DFT results

Formula & Symmetry & Functional & Result \\
\hline
Ca6Cu2Zn & Immm & r2SCAN & plasma frequency 2.41 eV; rms Fermi velocity ⟨v_F²⟩^(1/2) 2.74 ×10⁵ m/s; electrical resistivity times electron MFP 25.5 ×10⁻¹⁶ Ω m²; smallest principal plasma frequency 2.15 eV; largest principal plasma frequency 2.75 eV; best-axis ρλ 20.3 ×10⁻¹⁶ Ω m² \\
CaPd2In2 & P2_1/m & r2SCAN & volume-specific absorption cross-section σ_abs/V of a small sphere in H₂O (400–700 nm) 24 μm²/μm³; volume-specific absorption cross-section σ_abs/V of a small sphere in H₂O (700–1350 nm) 6.1 μm²/μm³ \\
Ba2RhPtGa & P4/nmm & r2SCAN & Ba 5d PDOS at EF (states/eV/Ba atom) 0.46; Rh 4d PDOS at EF (states/eV/Rh atom) 0.46; Pt 5d PDOS at EF (states/eV/Pt atom) 0.051; Ga 4s PDOS at EF (states/eV/Ga atom) 0.054; Ga 4p PDOS at EF (states/eV/Ga atom) 0.48 \\
Nb12Sn3Sb & Pmmm & r2SCAN & first-neighbor distance r(Nb–Nb) 2.61 Å; minimum niobium–antimony bond distance d_min 2.95 Å; minimum niobium–tin bond distance d_min 2.96 Å \\
SrLa3Al2 & Pmc2_1 & r2SCAN & V/N 31.8 Å^3/atom \\
PdSbAs & P213 & r2SCAN & elastic constant C11 203 GPa; elastic constant C12 59.9 GPa; elastic constant C44 35.3 GPa \\
Si5O(PO4)6 & R-3 & r2SCAN & me* (∥ ab) 0.54 m_e; me* along c 0.58 m_e \\
K3Na2InBr6 & C2/m & HSE06 & computed min. direct gap 3.82 eV; bandgap calculated with spin–orbit coupling (SOC) 3.78 eV \\